Calculated properties

With OFR2, we obtain for Sc2Mo2B3 (space group P-1) a DOS within ~0.4 eV of E_F of 0.484 states/eV per atom.
With PBEsol, we obtain for the point defect Sb_P in Ga4NPAs2 (space group Pmm2) (site fraction 1/4) a DOS within ~0.4 eV of E_F of 0.048 states/eV per atom.
With vdW-DF2, we obtain for the point defect Pt_Au in HfAu2Al (space group Fm-3m) (site fraction 1/16) (remark: doubtful) a DOS within ~0.4 eV of E_F of 0.342 states/eV per atom.
With r2SCAN+SOC, we obtain for Al substituting for Si (site 1 of 3) in NbTi5Si6 (space group Immm) (1 in 12) a DOS within ~0.4 eV of E_F of 0.538 states/eV per atom.
With HSE06, we obtain for TiNb2Ga4 (space group I4/mmm) a DOS within ~0.4 eV of E_F of 0.274 states/eV per atom.
With optB88-vdW, we obtain for Pd3Au2Al (space group Cmmm) a DOS within ~0.4 eV of E_F of 0.294 states/eV per atom.
Calculations on Al3Ga3As2Sb4 (space group C222) with r2SCAN+D3(BJ)-ATM+SOC yield a DOS within ~0.4 eV of E_F of 0.341 states/eV per atom.
Calculations on the point defect Nb_Ti (site 2 of 2) in Ti4GaC2As (space group P-6m2) (site fraction 1/16) with r2SCAN+SOC yield a DOS within ~0.4 eV of E_F of 0.455 states/eV per atom.
With MS2, we obtain for the point defect C_i^{×} in Ti2CGe (space group R-3m) (28-atom host supercell) a DOS within ~0.4 eV of E_F of 0.495 states/eV per atom.
With PBEsol, we obtain for the point defect Si_B (site 2 of 2) in InB4Sb5 (space group Cm) (site fraction 1/12) a DOS within ~0.4 eV of E_F of 0.206 states/eV per atom.
With PBEsol, we obtain for Mg3Y3Ir2Al (space group P31m) a DOS within ~0.4 eV of E_F of 0.615 states/eV per atom.
With LDA, we obtain for the point defect Va_Nb^{×} (site 2 of 2) in TaNb2VN4 (space group P3m1) (32-atom host supercell) a DOS within ~0.4 eV of E_F of 0.283 states/eV per atom.